Computed values

Crystal & Symmetry & System & Theory & Remark & Result \\
\hline
Cs₃NbTeS₃ & #6 & - & r2SCAN+rVV10 & - & magnetic moment 0.00 μB/atom \\
La₂Ir₃Al₉ & #63 & - & r²SCAN & - & lowest formation energy of an A_B + B_A antisite defect pair 1.77 eV \\
Li3TlCd6In2Te4Se8 & P-4 & - & r2SCAN+rVV10 & - & magnetic moment 0.00 μB/atom \\
LiCa₃YMg₃S₈ & #166 & - & GGA-PBEsol & - & crystallographic density D_x 2.86 g/cm^3; energy relative to competing phases 20 meV atom⁻¹ \\
Ba₃In₂P₄ & #15 & - & HSEsol & - & calculated minimum direct band gap 1.76 eV; calculated electronic band gap E_g with SOC included 1.76 eV; crystallographic density D_x 4.82 g/cm^3; energy relative to competing phases -21 meV atom⁻¹ \\
CuZn₁₆Sn₈Si₈P₃₁ & #1 & - & r²SCAN & - & formation energy from the elements -0.29 eV/atom \\
Ca2ScO3 & Immm & (103) surface & r²SCAN & - & E_vac − E_F 3.14 eV \\
YB₆ (yttrium hexaboride) & #221 & (111)-oriented surface & r²SCAN & - & surface formation energy 1.42 J/m2 \\
CuMgO2 & Cmme & - & HSE & - & average volume per atom 9.5 Å^3/atom \\
LaYS₃ (lanthanum yttrium sulfide) & #73 & (011)-oriented surface & r²SCAN & - & surface formation energy 0.65 J/m2 \\
CaBe₂As₂ & #62 & - & r2SCAN+rVV10 & - & crystallographic density D_x 4.06 g/cm^3; energy relative to competing phases 39 meV atom⁻¹; E_coh 3.95 eV/atom \\
TiVCN & #129 & - & r²SCAN & the magnetic order is undecided & largest atomic magnetic moment 0.21 Bohr magnetons; μ_0M_s 0.00 T; Fermi-level spin polarization magnitude 0.00 %; energy change from FM to the most stable non-FM ordering -1 meV per magnetic atom \\